Simulation summary

Crystal & Symmetry & Case & Method & Remark & Result \\
\hline
tetragonal Ru$_4$Cu$_3$Al$_7$ & P4/mmm & - & DFT (r2SCAN) & - & length of lattice vector a 3.045 Å; c lattice constant 19.87 Å \\
monoclinic Ba$_2$N$_2$At & C2/c & (010) slab, 8.8 Å film & r²SCAN+SOC & doubtful: it includes the strain energy of another functional's geometry & specific surface energy 0.41 J m⁻² \\
tetragonal IrPd$_2$Zn$_5$ & I4/mmm & (100) slab, 9.7 Å film & hybrid DFT (HSE06) & doubtful & density of electronic states g(E) within roughly 0.2 eV on either side of the Fermi level 0.303 states/eV per atom \\
orthorhombic MgPd$_6$Ag$_5$ & Cmmm & (010) slab, 6.0 Å film & hybrid DFT (HSE06) & doubtful & density of electronic states g(E) within roughly 0.2 eV on either side of the Fermi level 0.414 states/eV per atom \\
ZrSnS4 & Cm & - & rVV10 & - & bulk modulus B$_0$ 36 GPa \\
monoclinic Pt$_4$AuSn & P2$_1$/m & (001) slab, 20.8 Å film & DFT (r2SCAN) & - & calculated energy band gap 0.00 eV \\
tetragonal LiO & P4$_2$/mnm & neutral H$_\text{i}$, 32-atom cell & r²SCAN+D3(BJ) & doubtful & net spin magnetisation per cell 1 μB \\
trigonal AgAl & P$\bar{3}$ & - & HSE12 & - & density of electronic states g(E) within roughly 0.4 eV on either side of the Fermi level 0.157 states/eV per atom \\
hexagonal Zr$_6$RhAl$_2$ & P$\bar{6}$2m & - & DFT (LDA) & - & density of electronic states g(E) within roughly 0.4 eV on either side of the Fermi level 1.052 states/eV per atom \\
rhombohedral Zr$_2$TaSe$_6$ & R$\bar{3}$ & - & rVV10 & - & formation enthalpy -1.10 eV atom⁻¹ \\
MgRh4Ge6 & I-42m & (001) surface, 4.5 Å film & DFT (r2SCAN) & - & work function φ 5.00 eV \\
monoclinic Al$_6$P$_5$Sb & C2 & (100) slab, 5.9 Å film & r²SCAN+D3(BJ) & - & calculated energy band gap 0.40 eV \\
trigonal Sn$_5$Ge$_{10}$Si & P3m1 & neutral Sn$_\text{i}$, 48-atom cell, from the pure elements & DFT-PBEsol & doubtful: a label or description may not fit the structure that was computed & defect formation energy 1.01 eV \\
SrRuPF & P4/nmm & (100) surface, 6.0 Å film & HISS & - & work function φ 3.55 eV \\
Cs4SSe & R-3m & Cl substituting for S, 1 in 4 & MS-B86bl & doubtful: it includes the strain energy of another functional's geometry & substitutional energy 0.08 eV \\
monoclinic Hf$_3$ZrO$_8$ & Pm & N$_\text{O}$ (site 2 of 8), 1 in 16 & SevenNet-0 (machine-learned potential) & - & substitutional energy 4.84 eV \\
monoclinic KICl$_2$ & C2/c & (001) slab, 17.3 Å film & DFT (LDA) & - & calculated energy band gap 2.13 eV \\
tetragonal Hf$_4$NbZn$_5$ & P4/mmm & (101) slab, 9.8 Å film & MACE-MPA-0 (machine-learned potential) & - & specific surface energy 1.77 J m⁻² \\
cubic V$_6$IrAu & Pm$\bar{3}$ & neutral Ir$_\text{Au}$, 32-atom cell, from the pure elements & DFT-PBEsol & - & defect formation energy -1.69 eV \\
InSn3 & - & (0001) film, about 11 Å thick, with Pb for the outermost In & HSE12s+SOC & - & calculated energy band gap 0.00 eV \\
Ga4Al2P3Sb2As & R3 & - & PET-OMat-S (machine-learned potential) & - & formation enthalpy -0.31 eV atom⁻¹ \\
monoclinic LaSbO$_4$ & C2/c & Bi$_\text{La}$, 1 in 8 & hybrid DFT (HSE06) & - & substitutional energy 6.48 eV \\
beta-Ga$_2$Se$_3$ & Cc & Cu$_\text{Ga}$ (site 2 of 2), 1 in 12 & PET-OMat-S (machine-learned potential) & - & substitutional energy 1.88 eV \\
tetragonal AuCu$_2$ & I4$_1$/amd & (001) slab, 17.2 Å film & optB86b-vdW & doubtful: it includes the strain energy of another functional's geometry & specific surface energy 1.39 J m⁻² \\
rhombohedral NiAgCu$_2$ & R3m & - & MACE-MPA-0 (machine-learned potential) & - & frequency of the lowest Γ-point optical mode (negative values denote imaginary frequencies) 62.15 cm-1 \\
tetragonal Zr$_2$PbO$_2$ & I4/mmm & neutral B$_\text{i}$, 25-atom cell & DFT-PBEsol & - & density of electronic states g(E) within roughly 0.4 eV on either side of the Fermi level 0.329 states/eV per atom \\
orthorhombic Sc$_2$Cu$_2$Hf$_2$AsS$_7$ & Pmc2$_1$ & far pair & DFT (r2SCAN) & - & shortest As–As distance 6.391 Å \\
hexagonal Sc$_2$Zn$_3$Al & P6$_3$/mmc & (10$\bar{1}$0) slab, 13.6 Å film & MS-B86bl & - & work function φ 3.35 eV \\
tetragonal Mg$_2$Y$_3$In & P4/mmm & (110) slab, 5.3 Å film & DFT-PBEsol & - & work function φ 3.66 eV \\
rhombohedral Cr$_3$C$_2$ & R$\bar{3}$c & W$_\text{Cr}$, 1 in 24 & HSEsol & - & density of electronic states g(E) within roughly 0.4 eV on either side of the Fermi level 0.670 states/eV per atom \\
monoclinic AgOF & C2/m & (010) slab, 7.2 Å film & r²SCAN+D3(BJ) & doubtful: the cell's symmetry or starting geometry may have kept it from a lower structure & density of electronic states g(E) within roughly 0.2 eV on either side of the Fermi level 0.697 states/eV per atom \\
Cs2PtF4Cl2 & I4/mmm & (100) surface, 3.5 Å film & DFT (LDA) & doubtful: it includes the strain energy of another functional's geometry & specific surface energy 0.21 J m⁻² \\